{"formula": "Pb₂CdSe₂Te", "sg": "P3̄m1", "xc": "DFT (LDA)", "remark": "without LO-TO splitting", "maximum zone-center phonon frequency (no LO-TO splitting) [cm^-1]": 148}
{"formula": "Mo₆IrAl", "sg": "Pm3̄", "xc": "DFT (PBEsol)", "remark": "without LO-TO splitting", "maximum zone-center phonon frequency (no LO-TO splitting) [cm^-1]": 339}
{"formula": "Cd₂HgSe₃", "sg": "Cc", "case": "+1.5% (001) biaxial strain, out-of-plane dimension fixed", "xc": "DFT (PBEsol)", "remark": "without LO-TO splitting", "maximum zone-center phonon frequency (no LO-TO splitting) [cm^-1]": 179}
{"formula": "Ta₃W₄Ti", "sg": "Pmm2", "xc": "PET-OMAD-S (machine-learned potential)", "remark": "without LO-TO splitting", "maximum zone-center phonon frequency (no LO-TO splitting) [cm^-1]": 312}
{"formula": "Na3SH", "sg": "Pm-3m", "xc": "hybrid DFT (HSE06)", "remark": "without LO-TO splitting", "maximum zone-center phonon frequency (no LO-TO splitting) [cm^-1]": 942}
{"formula": "Na4Cu2PSb", "sg": "Amm2", "xc": "PET-OMat-S (machine-learned potential)", "remark": "without LO-TO splitting", "maximum zone-center phonon frequency (no LO-TO splitting) [cm^-1]": 347}
{"formula": "Ti₄WCo₃", "sg": "P4/mmm", "xc": "HSE12", "remark": "without LO-TO splitting", "maximum zone-center phonon frequency (no LO-TO splitting) [cm^-1]": 324}
{"formula": "VGeP", "sg": "P4/nmm", "xc": "hybrid DFT (HSE06)", "remark": "without LO-TO splitting", "maximum zone-center phonon frequency (no LO-TO splitting) [cm^-1]": 435}
{"formula": "Y₆PO₁₂", "sg": "R3̄", "xc": "hybrid DFT (HSE06)", "remark": "without LO-TO splitting", "maximum zone-center phonon frequency (no LO-TO splitting) [cm^-1]": 710}
{"formula": "Ba₄AsTe₂I", "sg": "I4/mmm", "xc": "DFT (r2SCAN)", "remark": "without LO-TO splitting", "maximum zone-center phonon frequency (no LO-TO splitting) [cm^-1]": 150}
{"formula": "BaPt₄In", "sg": "F4̄3m", "xc": "PET-OMat-S (machine-learned potential)", "remark": "without LO-TO splitting", "maximum zone-center phonon frequency (no LO-TO splitting) [cm^-1]": 179}
{"formula": "Pd4Si", "sg": "Cmmm", "xc": "DFT (PBEsol)", "remark": "without LO-TO splitting", "maximum zone-center phonon frequency (no LO-TO splitting) [cm^-1]": 366}
{"formula": "ordered HgS₀.₂₅Se₀.₇₅", "sg": "Cm", "case": "in the unit cell of Cd₄SSe₃", "xc": "DFT (r2SCAN)", "remark": "without LO-TO splitting", "maximum zone-center phonon frequency (no LO-TO splitting) [cm^-1]": 245}
{"formula": "ordered Sr₀.₅Ca₀.₅Mg₂AlSn", "sg": "Amm2", "xc": "PET-MAD-S 1.6 (machine-learned potential)", "remark": "without LO-TO splitting", "maximum zone-center phonon frequency (no LO-TO splitting) [cm^-1]": 306}
{"formula": "TlSiO₃", "sg": "P3̄1m", "xc": "SevenNet-0 (machine-learned potential)", "remark": "without LO-TO splitting", "maximum zone-center phonon frequency (no LO-TO splitting) [cm^-1]": 722}
{"formula": "CsSiTe₃", "sg": "P1̄", "xc": "hybrid DFT (HSE06)", "remark": "without LO-TO splitting", "maximum zone-center phonon frequency (no LO-TO splitting) [cm^-1]": 403}
{"formula": "Ba₂CuZn", "sg": "R3m", "xc": "HSE06+D3(BJ)", "remark": "doubtful: differences from other cells or methods may come from unequal k-meshes, smearings or other settings; without LO-TO splitting", "maximum zone-center phonon frequency (no LO-TO splitting) [cm^-1]": 159}
{"formula": "WNbS₂Se₂", "sg": "P6̄m2", "case": "in the unit cell of WVS₂Se₂", "xc": "r²SCAN+D3(BJ)", "remark": "without LO-TO splitting", "maximum zone-center phonon frequency (no LO-TO splitting) [cm^-1]": 426}
{"formula": "IrNiGe₂", "sg": "Pmc2₁", "xc": "DFT (PBEsol)", "remark": "without LO-TO splitting", "maximum zone-center phonon frequency (no LO-TO splitting) [cm^-1]": 274}
{"formula": "HfZrCSe", "sg": "R3m", "xc": "SevenNet-0 (machine-learned potential)", "remark": "without LO-TO splitting", "maximum zone-center phonon frequency (no LO-TO splitting) [cm^-1]": 442}
{"formula": "W2Se3Te", "sg": "P3m1", "case": "-3% biaxial strain in the (0001) plane", "xc": "rVV10", "remark": "without LO-TO splitting", "maximum zone-center phonon frequency (no LO-TO splitting) [cm^-1]": 292}
{"formula": "VRu2Hg", "sg": "Fm-3m", "case": "at 10 GPa", "xc": "DFT (r2SCAN)", "remark": "without LO-TO splitting", "maximum zone-center phonon frequency (no LO-TO splitting) [cm^-1]": 219}
{"formula": "GeBiTe3", "sg": "R-3", "xc": "PET-OMat-S+D3(BJ) (machine-learned potential)", "remark": "without LO-TO splitting", "maximum zone-center phonon frequency (no LO-TO splitting) [cm^-1]": 276}
{"formula": "Sc₂Cd", "sg": "P6₃/mmc", "xc": "vdW-DF-cx", "remark": "without LO-TO splitting", "maximum zone-center phonon frequency (no LO-TO splitting) [cm^-1]": 258}